Computed values

According to r2SCAN+rVV10, wurtzite ZnO(0001), hydroxylated (5.6 bridging OH nm⁻²), after HCl uptake of 7.4 nm⁻² (1.08 nm² supercell) (remark: a rebuilt layer, which a real surface needn't reach; from a provisional projection; the polar slab has an unscreened field) has an ICOHP_avg,before of retained O–Zn back bonds for surface O that ends up bonded to 1 added H of -2.04 eV and an ICOHP_avg,after of retained O–Zn back bonds for surface O coordinated by 1 added H of -1.62 eV.